DFT results

- ZrCdGa2 (space group P4/mmm): HSE wavenumber of the lowest-lying optical phonon at the Brillouin zone centre (negative if imaginary) 114.6 cm-1
- Ti2C (space group Cmcm): r²SCAN N(E) within ~0.2 eV of EF 0.463 states/eV per atom, direction-averaged ωp 3.210 eV, directionally averaged resistivity–mean free path product 17.68 10⁻¹⁶ Ω m²
- 2H-silicon carbide, [11-20] axis strained uniaxially by +1%: TASK theoretical minimum direct band gap 4.952 eV; vs experimental value: unstrained SiC (3C, F-43m): smallest direct gap = 6.0 eV (298 K)
- Ba2Sr2CuPdO4Se2 (space group I-4m2): r²SCAN (remark: doubtful: the cell and its end members may not have kept one structure) excess enthalpy over a mechanical mixture of I4/mmm BaSrCuO2Se and I4/mmm BaSrPdO2Se -1.839 meV per atom